Calculations on hexagonal scandium manganese gallium germanide (ScMn6GaGe5) (P-6m2, no. 187) with r2SCAN meta-GGA yield a logarithmic derivative of the magnetic moment with respect to volume of 1.00 and a bulk modulus B of 130 GPa.